Q: What does r2SCAN+rVV10 give for the reaction BH2* → BH* + H* (decomposition of an adsorbed fragment; the group's H moves to a surface Si atom that is three or more bonds from its site, and its B atom bonds to a surface Si atom that is two bonds from its site) at the two atoms of one dimer (Si-BH2 and Si-H) on otherwise clean 2×1-reconstructed Si(001) under an in-plane strain of +3.0% (2.51 nm² supercell) (remark: a bare dimer is flat rather than buckled in some state; on this stretched face a flat dimer may be lower; the surface rearranged as it relaxed)?
A: The d(H–Si) at the TS (bond formed) is 1.71 angstrom, the d(B–Si) at the TS (bond formed) is 3.78 angstrom, the TS bond length of the B–H bond that is cleaved is 1.90 angstrom and the lower bound on the TS imaginary frequency is 1126 cm⁻¹.